With GGA-PBE, we obtain for the V_Ge⁰ defect in rhombohedral SnGe [R-3m, No. 166] (28 atoms per supercell) an average outward breathing displacement of the defect's nearest neighbours of -0.470 Å and a largest atomic shift in the host crystal of 0.675 Å.